2H-CuInO2 [P63/mmc] | DFT-LDA (remark: doubtful: it includes the strain energy of another functional's geometry) | energy relative to the P4mm structure -424.2 meV/atom
rhombohedral ordered PbHf₀.₅Ti₀.₅O₃ [R3m, no. 160] | r²SCAN (remark: doubtful: it includes the strain energy of another functional's geometry) | energy relative to the P4mm structure 7.14 meV/atom
cubic SrTiO3 [Pm-3m], started as Pmmm | GGA-PBE | energy relative to the P4mm structure 1.35 meV/atom
orthorhombic TiBaO₃ | GGA-PBE | energy relative to the P4mm structure -2.45 meV/atom
tetragonal ordered BaZr₀.₅Ti₀.₅O₃ [P4mm, no. 99], started as Cm | PW91 (remark: doubtful: it includes the strain energy of another functional's geometry) | energy relative to the P4mm structure -0.04 meV/atom
rhombohedral NbKO₃ [R3m, no. 160] | GGA-PBEsol | energy relative to the P4mm structure -2.36 meV/atom
L10 FeNi [P4/mmm, no. 123] | optB88-vdW (remark: doubtful: it includes the strain energy of another functional's geometry) | energy relative to the P4mm structure -29.08 meV/atom
tetragonal TiPbSr₂O₆ [I4/m, no. 87] | GGA-PBE (remark: doubtful: it includes the strain energy of another functional's geometry) | energy relative to the P4mm structure -28.73 meV/atom
cubic TiPbO₃, started as Pm-3m | GGA-PBE | energy relative to the P4mm structure 38.54 meV/atom
CuSbSe2 [P21/m] | rev-vdW-DF2 (remark: doubtful: it includes the strain energy of another functional's geometry) | energy relative to the P4mm structure -116.1 meV/atom
AgIn [Pm-3m] | MACE-MPA-0 (machine-learned potential) | energy relative to the P4mm structure 12.28 meV/atom
monoclinic BiNaO₂ [P2₁/m, no. 11] | r²SCAN (remark: doubtful: it includes the strain energy of another functional's geometry) | energy relative to the P4mm structure -30.38 meV/atom